First-principles data

InNTi2 (space group P6_3/mmc, #194); hybrid DFT (HSE06); density of states within about 0.2 eV of the Fermi level: 0.397 states/eV per atom
AlRhTi2 (space group P4/mmm, #123); DFT (LDA); density of states within about 0.2 eV of the Fermi level: 1.111 states/eV per atom; mean Fermi velocity: 3.237 10⁵ m/s